atomic chlorine on the Si-terminated (011) face of RhSi with the MnP structure (lattice axes b < a < c), in-plane cell area 1.58 nm²; RPBE//rev-vdW-DF2 (remark: not checked against measurements); mean formation energy per adsorbate (0.6 per nm², against Cl2(g)) -2.00 eV; mean formation energy per adsorbate (2.5 per nm², against Cl2(g)) -1.98 eV; mean formation energy per adsorbate (3.8 per nm², against Cl2(g)) -1.93 eV; mean formation energy per adsorbate (5.1 per nm², against Cl2(g)) -1.89 eV; mean formation energy per adsorbate (6.3 per nm², against Cl2(g)) -1.67 eV; mean formation energy per adsorbate (7.6 per nm², against Cl2(g)) -1.54 eV
nitrided SiO2 on the polar faces of 4H-SiC, Si atom (bonded to 4 O at 1.61 to 1.64 Å; 6.1 Å into the amorphous SiO2 from the interface at the Si face (0001) of 4H-SiC) in a stack; PBEsol ΔSCF on HSE06 geometries (remark: atoms' shifts narrowly missed their lab check; one small model of the interface; the frozen core made Si's shifts 12% too large in test molecules; includes this model's interface dipole); core-level Si 2p binding-energy shift (relative to the mean line inside the 4H-SiC) 2.63 eV; initial-state part of the Si 2p shift (relative to the mean line inside the 4H-SiC) 1.06 eV; final-state (screening) part of the Si 2p shift (relative to the mean line inside the 4H-SiC) 1.57 eV
NH2-terminated α-cristobalite SiO2(101) (4.9 NH2/nm²), band of the bend of NH bonded to Hf and Si (one mode per cell) at the reacting site after the step N-H* + Hf(NEtMe)4 → N-Hf(NEtMe)3* + HNEtMe, in-plane cell area of 1.6 nm²; rev-vdW-DF2 (remark: not checked against measurements; one of several forms of this termination; the product may have lower forms); infrared intensity (per cell, field normal to the surface) 73 km/mol
O vacancy near the amorphous HfO2/amorphous Al2O3 interface, within a-HfO2, 3.0 Å beyond interface 2, first shell of 2 Hf; HSE06 hybrid DFT (remark: one site in one model; shallow levels aren't counted; a lower structure may be missing); stable charge with the Fermi level at the VBM of amorphous HfO2 2 e; stable charge with the Fermi level at the CBM of amorphous HfO2 0.00 e
RuF2(OH) + F⁺ + 2e⁻ channel in the electron ionization of gas-phase RuF3(OH); r2SCAN-D4//ωB97X-D3(BJ) (remark: not checked against measurements; a ground state's spin is unsure); thermochemical threshold energy at 0 K 21.46 eV
the gas-phase dissociative ionization e⁻ + SiCl3(StBu) → SiCl2(StBu)⁺ + Cl + 2 e⁻; PBE0-D3(BJ)//ωB97X-D3(BJ) (remark: not checked against measurements); thermochemical threshold energy at 0 K 11.38 eV
GaAs, W-for-Ga substitution (W_Ga), 1 × 10^20 defects per cm^3, each with charge +1 and 2 unpaired electrons, no phonon scattering by free carriers; HSE06 (partly with r2SCAN force constants) + T-matrix and Boltzmann transport (remark: the same calculation in r2SCAN missed its lab check on dopants that give free carriers; the defect's scattering is probably a little low; leaves out scattering by the defect's spin or reorientation); mean phonon-defect scattering rate (0.5 THz) 0.044 ns⁻¹; mean phonon-defect scattering rate (1 THz) 0.97 ns⁻¹; mean phonon-defect scattering rate (1.5 THz) 11 ns⁻¹; mean phonon-defect scattering rate (2 THz) 66 ns⁻¹; mean phonon-defect scattering rate (3 THz) 37 ns⁻¹; mean phonon-defect scattering rate (4 THz) 19 ns⁻¹
gaseous MoCpMe(CO), name: carbonyl(cyclopentadienyl)(methyl)molybdenum; B2GP-PLYP-D3(BJ)//ωB97X-D3(BJ) (remark: a ground state's spin is unsure); electronic energy of the singlet relative to the triplet -0.05 eV; electronic energy of the quintet relative to the triplet 0.43 eV
gaseous ZrH(N(CH3)2)3; ωB97X-D3(BJ); dipole moment 2.26 D
adsorbate-free Ge(100) with buckled Ge-Ge dimers in a p(2×2) arrangement, Cl atom (in BCl2; bonded to B; one of 2 alike) of reacted BCl3 (split into BCl2 (on Ge) and Cl (on Ge)), adsorbed at a surface density of 0.78 × 10¹⁴ per cm²; r2SCAN+rVV10 (remark: other products may be lower); bond length Cl-B 1.74 Å; height above the adsorbate-free surface's top heavy atom 2.4 Å
free-standing (001) slab of monoclinic (P21/c) HfO2 with 6 cation layers, -1.5% equibiaxial strain, adsorbate-free; HSE06 on r2SCAN+rVV10 geometries (remark: not checked against measurements); surface energy (mean of both faces, relative to the equally strained crystal) 1.54 J/m²; energy relative to the bulk monoclinic (P21/c) phase without strain 432.9 meV per cation; energy of the equally strained crystal that it was cut from relative to the bulk monoclinic (P21/c) phase without strain 21.8 meV per cation; magnitude of the difference between its faces' vacuum levels 0.00 eV
pristine W(110), C atom (in C5MoO5; bonded to O and Mo; one of 3 alike) of reacted Mo(CO)6 (split into C5MoO5 (on W) and CO (on W)), adsorbed at a surface density of 0.88 × 10¹⁴ per cm²; r2SCAN+rVV10 (remark: other products may be lower); bond length C-O 1.14 Å; bond length C-Mo 2.06 Å; height above the adsorbate-free surface's top heavy atom 3.0 Å